Within r²SCAN, RhAs₂O₆ in P4₂/mnm is found to have a net magnetization of 0.0 μB per atom.

Within r²SCAN, Ga₃O₃N in R3̄m is found to have a net magnetization of 0.0 μB per atom.

Ga₂Al₄O₉ in C2/m was studied in r²SCAN, where its net magnetization equals 0.0 μB per atom.

bismuth antimonate in P1̄ was studied in r²SCAN, where its net magnetization equals 0.0 μB per atom.